half-Heusler HfPtGe by DFT (r2SCAN) → enthalpy of formation -1.1 eV per atom
Hf2TaW3 intermetallic [R-3m], (11-26) surface plane by DFT (r2SCAN) → surface energy γ 3.1 J m⁻²
Li3Sr2CuSi2O8 [P2] by hybrid DFT (HSE06) → calculated band gap 4.0 eV
CsTlI4 [P21/c] by G0W0 with spin-orbit coupling → calculated band gap 2.6 eV
rhodium diselenide (RhSe2) [Pnma], (201) surface plane by DFT (r2SCAN) → surface energy γ 0.6 J m⁻²
cobalt monogermanide (CoGe) [P-62m] by DFT (r2SCAN) → crystal density 8.10 g/cc, atomization energy per atom 4.36 eV per atom, total density of states (TDOS) at EF 0.272 per eV per atom; vs experiment: CoGe (Ni3Sn4 type, C2/m): density 8.24 g/cm³ (pycnometric)
(0001) TiMo2As2S2 surface [P63/mmc] by DFT (r2SCAN) → vacuum work function 5.4 eV
magnesium gallium tin arsenide MgGa2SnAs4 [I-42m] by r2SCAN+rVV10 → enthalpy of formation -0.4 eV per atom
BaPdSe [Cmcm] by r2SCANh → calculated band gap 0.9 eV
C2AS (Ca2Al2SiO7) [P212121] by DFT (r2SCAN) → enthalpy of formation -3.3 eV per atom; vs experiment: Ca2Al2SiO7 (P-421m): formation enthalpy -3956.2 kJ/mol (298 K)
magnesium palladium antimonide Mg4Pd5Sb4 [P-43m] by r2SCAN+rVV10 → calculated band gap 0.0 eV
Bi4RuNb11O36 [P-1] by hybrid DFT (HSE06) → calculated band gap 2.4 eV